Computed values

Ti₁₁B₂₄As(224̄3) surface in R3̄m; r2SCAN meta-GGA; work function: 4.44 eV
B2 SmRh(221) surface; r2SCAN meta-GGA; work function: 2.99 eV
ZrZnAl₂(211) surface in P4/mmm; r2SCAN meta-GGA; work function: 4.07 eV
Pd4ZnSi in Pnma, (114) surface; RPBE; work function: 4.62 eV
alpha-Ca(111) surface; r2SCAN+rVV10; work function: 3.12 eV; vs observed: Ca (Fm-3m): work function 3 eV (thermionic emission)
GdHf2N3 in P-3m1, (0001) surface; r2SCAN meta-GGA; work function: 3.26 eV
SrPt2As2 in P21/c, (010) surface; r2SCAN+rVV10; work function: 4.01 eV
Ti₄CN₃(100) surface in I4/mmm; r2SCAN meta-GGA; work function: 3.03 eV
Hf₃Co(010) surface in Cmcm, nonmagnetic calculation; DFT (PBEsol); work function: 4.19 eV
Ti₂Ir₆B(111) surface in Fm3̄m; r2SCAN meta-GGA; work function: 5.49 eV
Sc₅Sb₄Te(010) surface in Immm; r2SCAN+rVV10; work function: 3.93 eV
Mg₂Co₃Si(112̄3) surface in R3̄m; r2SCAN meta-GGA; work function: 4.02 eV
Hf₄BeN₂(012) surface in Cmcm; r2SCAN meta-GGA; work function: 4.09 eV
Tb₂MgGe₂(221) surface in P4/mbm; r2SCAN meta-GGA; work function: 3.61 eV
Nb₅Ge₃C(213̄0) surface in P6₃/mcm; r2SCAN meta-GGA; work function: 4.55 eV
CaFe4B4 in P42/n, (100) surface; r2SCAN meta-GGA; work function: 2.89 eV